Computed values

Formula & Symmetry & System & Theory & Calculated smallest direct gap [eV] \\
\hline
Mg6Te5Se & C2/m & - & DD-RSH-CAM & 1.180 \\
potassium hexafluorobromate (KBrF$_{6}$) & R-3m, No. 166 & - & DFT (r2SCAN) & 4.163 \\
ZnGeIn$_{2}$O$_{5}$ & P3m1, No. 156 & - & hybrid DFT (HSE06) & 2.065 \\
NbBi$_{3}$O$_{7}$ & C222$_{1}$, No. 20 & +2.4% biaxial strain in the (010) plane, other dimensions held & GW (G0W0@r2SCAN) & 3.026 \\